| Compound | Symmetry | System | Method | Result |
|---|---|---|---|---|
| wurtzite-derived Mg₂PN₃ | - | silver substitutional on magnesium | r2SCAN, against HSE06's band edges | acceptor charge transition level referenced to the VBM 1.52 eV; depth of the deepest CTL from the closest band edge 1.52 eV |
| (0001) hexagonal tungsten silicide surface | - | - | r2SCAN+rVV10 | E_surf 2.3 J/m2 |
| Y₆In₂N | Fm3̄m, no. 225 | - | DFT-r2SCAN | bulk modulus B0 63 GPa |
| AuInTe2 | I-42m | - | r2SCAN+rVV10 | ρ 7.06 g/cm^3; energy relative to competing phases 8 meV per atom; energy of cohesion 3.14 eV/atom |
| Zr₁₀In₃Sb₃ | P6̄2m, no. 189 | - | DFT-r2SCAN | magnetization M 0.0 Bohr magnetons per atom |
| CeFe₂Al₁₀ | Cmcm, no. 63 | - | DFT-r2SCAN | bulk modulus B0 96 GPa |
| BaSr₂V₂O₈ | R3̄m, no. 166 | - | DFT-r2SCAN | bulk modulus B0 87 GPa |
| orthorhombic perovskite scandium orthoaluminate | - | - | DFT-r2SCAN | magnetization M 0.0 Bohr magnetons per atom |